DFT results

AlAsO3 [R-3, No. 148] / r2SCAN+rVV10 / highest hole effective mass in any crystal direction 2.81 m0 / energy separation between the highest and second-highest valence bands at the VBM k-point 1.21 eV / smallest separation ΔE_min to the next band for near-edge hole states 1.11 eV / depth of the highest opposite-spin valence state below the valence band maximum 0.00 eV